compound	space group	system	functional	remark	result	experiment
Ir₃FeSm₂	R3̄m	(011̄2) surface	r2SCAN meta-GGA	-	work function φ 3.53 eV	-
NiAg40Au15	P1	-	r2SCAN meta-GGA	-	enthalpy of formation -0.03 eV atom⁻¹	-
CuGeO₃	P2₁/c	-	r2SCAN+U+rVV10	-	bulk modulus B0 187 GPa	CuGeO3 (Pmma): bulk modulus = 40 GPa
beta-MoB	-	-	r2SCAN, quasi-harmonic to first order	-	αV/3 at 300 K (r2SCAN) 5.5 ppm/°C; r²SCAN mean coefficient of linear thermal expansion (CLTE) between 300 and 1000 K 6.8 ppm/°C; average Grüneisen parameter at 300 K (r2SCAN) 1.75; r2SCAN thermal pressure coefficient at 300 K 5.24 MPa/K	-
Nb₈SrO₁₄	Pbam	-	r2SCAN meta-GGA	-	net magnetic moment μ 0.00 μ_B/atom	-
ZnSr₃ON₂	P4/mmm	(001) surface	r2SCAN+rVV10	may be polar	surface energy γ 0.88 J m⁻²	-
ZnFe₃C	R3̄m	-	r2SCAN meta-GGA	-	bulk modulus B0 161 GPa	-
GaBiS₃	P2₁/c	-	r2SCAN+rVV10	-	bulk modulus B0 35 GPa	-
Ba₃SiI₂	Fddd	-	r2SCAN+rVV10	-	enthalpy of formation -1.34 eV atom⁻¹	-
TaCuO₃	Cmcm	-	HSE06 with spin-orbit coupling where it matters, at 300 K	-	density of states effective mass for electrons mde with the HSE06 hybrid functional 1.16 mₑ	-
ordered Hf₀.₅Zr₁.₅S₃	C2/m	-	r2SCAN+rVV10	-	modulus of elasticity in shear 54 GPa; elastic modulus 134 GPa	-
Al₇YN₈	Cm	Co dopant on an Al site (Co_{Al})	r2SCAN, against HSE06's band edges	-	donor level below the CBM 3.50 eV; acceptor ionization energy 2.10 eV; min(ET − EV, EC − ET) for the deepest defect level 2.10 eV; defect-related photoluminescence (PL) peak energy 1.87 eV; defect capture barrier Eb (classical) 1.55 eV	-
ReBi₂₄Te₂₃Se₂₄	P1	-	r2SCAN+rVV10	-	net magnetic moment μ 0.00 μ_B/atom	-
Li₂SiOS₂	Cmc2₁	-	DD-r2SCANH	-	offset of the lowest direct gap above the band gap computed with DD-r²SCANH 0.00 eV	-
Al₈In₇Zn₈SbO₃₂	C2/m	(021) surface	r2SCAN meta-GGA	-	ionization energy 5.04 eV	-
TiMgHo₂O₆	P2₁/c	(111) surface	r2SCAN meta-GGA	4f levels left out	ionization energy 6.65 eV	-